DFT results

r2SCAN on r2SCAN+rVV10 geometries run on free-standing Hf0.5Zr0.5O2 slab (parent phase: polar orthorhombic Pca21, orientation: (011), cation layers: 8), polar axis c, Hf and Zr in alternating planes, -3% biaxial strain, 1 × (OH⁻ on the positive face and H⁺ on the negative face) per 35 Å² cell (remark: not checked against measurements; it may have no barrier to the lower form; sensitive to the arrangement of H; only metastable) finished: vacuum level on the side the polarization points toward minus that on the opposite side = 1.10 eV